DFT results

Formula	Functional	Remark	Result
Fm-3m Al(111) on Pnma Mg2SiO4(010)	r2SCAN+rVV10	this method failed a lab check: work of separation	work of separation W_sep 1.13 J/m2
rhombohedral Ga3PO7 (11-20) on top of 4H SiC (10-10)	r2SCAN+rVV10	-	work of separation W_sep 2.89 J/m2; minimum interfacial distance 1.62 Å; interface dipole potential step ΔV -0.614 eV